Simulation summary

r²SCAN+rVV10 on rescaled rev-vdW-DF2 geometries predicts that outward diffusion of O at the Al/Co-terminated CoAl(110) surface (the most weakly bound atom of an adsorbed layer of 10.3 O atoms/nm² (7 per cell), with the others left on the surface, from its most stable site 2.15 to 4.3 Å deep to that up to 2.15 Å deep) (remark: not checked against measurements; the slab may have a lower magnetic state; magnetic, but relaxed without spin; not the effective barrier, as the route passes a lower minimum that would trap the atom) has a transition-state energy relative to the initial state, excluding zero-point energy of 0.07 eV.
PBEsol on HSE06 geometries predicts that a Si self-interstitial (Si(i)) in 4H-SiC (4H polytype, charge +1, spin 1/2, about C1 symmetry, nucleus: Si with 4 C at 1.82 to 2.03 Å and 1 Si at 2.35 Å, 3.43 Å from the atom with the most spin) (remark: this charge is never the stable one; probably depends on the cell's size; sensitive to the k-mesh) has a Voronoi spin population of the atom of 0.059 electrons.
r²SCAN+rVV10 on rescaled r²SCAN geometries gives P trapped at a vacancy of Al in AuAl2 in Fm-3m (P next to 4 Au and 6 Al, including the vacancy's formation, P taken from P2 gas, removed Al referred to the pure element) (remark: not checked against measurements) an energy of solution ΔE_sol (ZPE not included) of 0.16 eV and a ΔE_sol (with r2SCAN ZPE correction) of 0.18 eV.
HSE06 predicts that interstitial O near the interfaces of the HfO2/SiO2 stack on Si(110) (0.7 Å into the amorphous SiO2 from interface 1, the upper (110) face of Si against SiO2, bonded to 2 Si at charge 0, bonded to 2 Si at charge -2) (remark: one site in one model; its rebonding leaves an atom further out short of a bond; the defect moves or rebonds away from this site; its depth differs with its charge; this method missed its lab check) has a Hubbard U of the defect level, U_eff, with q = -1 as the middle charge state of -2.96 eV.